Computed values

- Na2OsSe4 in P-62m: GGA-PBE ΔHf -0.34 eV atom⁻¹